Computed values

Nb-Rh-Co-Ag compound NbRhCoAg [Pmmm], (001) in-plane biaxial strain of +3% by DFT (r2SCAN) (remark: doubtful) => ΔE vs. the undeformed cell 23.92 meV atom⁻¹
yttrium scandium gallium oxide (YScGa2O6) [P-3m1] by SevenNet-0 (machine-learned potential) => G_VRH 70.34 GPa, modulus of elasticity (Hill average) 185.0 GPa, C11 244.1 GPa, C12 125.5 GPa, C13 133.0 GPa, C33 232.2 GPa
anatase TiO2 [I4_1/amd] by MACE-MPA-0 (machine-learned potential) => formation energy from the elements -3.21 eV per atom [expt.: formation enthalpy -938.7 kJ/mol (anatase, 298.15 K)]
potassium vanadium telluride (KVTe2) [R3m] by DFT-PBE (remark: doubtful: it includes the strain energy of another functional's geometry) => formation energy from the elements -0.56 eV per atom
tungsten molybdenum carbide (W2MoC3) [P-6m2], -1% [11-20] uniaxial strain by DFT (r2SCAN) => unit-cell parameter c 8.513 angstrom, ρ 13.33 g/cm³, mean nearest-neighbor separation 2.194 angstrom, minimum first-shell distance around Mo 2.193 angstrom, longest center-to-vertex distance in the Mo coordination polyhedron 2.201 angstrom, mean ε_trans 0.214 %
TiHf2C2N [P3m1] by DFT (r2SCAN) => density of electronic states g(E) within roughly 0.2 eV on either side of the Fermi level 0.198 states/eV per atom
Sn3S4Se2 [P3m1], (0001) in-plane biaxial strain of +1.2% by PBE+D3(BJ) => theoretical band gap E_g 0.79 eV
ScHfFe4 [F-43m] by DFT-PBEsol => unit-cell edge length a 6.857 angstrom, ρ 9.206 g/cm³, mean nearest-neighbor separation 2.563 angstrom, minimum first-shell distance around Sc 2.843 angstrom, longest center-to-vertex distance in the Sc coordination polyhedron 2.969 angstrom
ordered Ga0.5Al0.5P [P-4m2], (001) in-plane biaxial strain of +0.5% by TASK => m_h* (harmonic average over directions) 0.312 mₑ
ordered W0.25Mo0.75Te2 [Pmm2], +2% [001] uniaxial strain by HSE06@PBE => theoretical minimum direct energy gap 1.308 eV
Pt by EAM (force field) => G_VRH 62.12 GPa, modulus of elasticity (Hill average) 173.6 GPa, C11 341.8 GPa, C12 250.0 GPa, C44 76.07 GPa, Poisson's ratio (Hill) 0.397 [expt.: shear modulus 60.9 GPa (fcc, 298 K, annealed), Young's modulus 166 GPa (fcc), C11 346.7 GPa (fcc, 298 K), C12 254 GPa (fcc), C44 76.5 GPa (single crystal, 300 K), Poisson's ratio 0.39 (fcc, 293 K)]
Co-Ag compound CoAg [Cmmm] by DFT-PBE => magnetic moment 0.90 μB per atom
Zn6SeTe5 [P3m1], -1% [1-100] uniaxial strain by DFT-PBEsol => average volume per atom 26.9 Å3/atom
indium tungsten oxide (In6WO12) [R-3] by SCAN => electron effective mass m* 0.26 mₑ
cadmium indium sulfide (CdIn2S4) [Ama2] by PET-OMat-S (machine-learned potential) => relative energy E_rel (reference: I-4 ordering) 17.60 meV atom⁻¹
TaNb2TiCo8 [P3m1] by SevenNet-0 (machine-learned potential) => C44 34.27 GPa
Mo4S3Se4Te [Pm] by DFT (LDA) (remark: doubtful: it includes the strain energy of another functional's geometry) => formation energy from the elements -0.76 eV per atom
YInAlP3 [I4mm] by PET-OMAD-S (machine-learned potential) => lowest optical-branch frequency at the BZ center (negative for an imaginary mode) -104.6 1/cm
ordered Cd0.5Zn0.5S [P-4m2], -4.5% biaxial strain parallel to (001), zero out-of-plane strain by hybrid DFT (HSE06) => theoretical minimum direct energy gap 2.378 eV
TiSi2O6 [C2], (001) in-plane biaxial strain of +0.75% by MACE-MPA-0+D3(BJ) (machine-learned potential) => ΔE vs. the undeformed cell 0.356 meV atom⁻¹, mean biaxial stress (tension positive) 0.521 GPa
SrCaO2 [R-3m], -1.2% uniaxial strain along [0001] by DFT-PBE => unit-cell edge length a 3.554 angstrom, unit-cell parameter c 17.20 angstrom, ρ 4.230 g/cm³, mean nearest-neighbor separation 2.480 angstrom, minimum first-shell distance around Ca 2.457 angstrom, longest center-to-vertex distance in the Ca coordination polyhedron 2.457 angstrom
scandium gallium oxide (ScGa3O6) [P-3m1] by DFT (LDA) => electron effective mass m* 0.28 mₑ
HgZnSSe [P3m1], +1.6% biaxial strain parallel to (0001), zero out-of-plane strain by hybrid DFT (HSE06) => theoretical minimum direct energy gap 0.783 eV
Ti-W-Cu compound TiWCu2 [P4/mmm] by MACE-MPA-0 (machine-learned potential) => average volume per atom 14.3 Å3/atom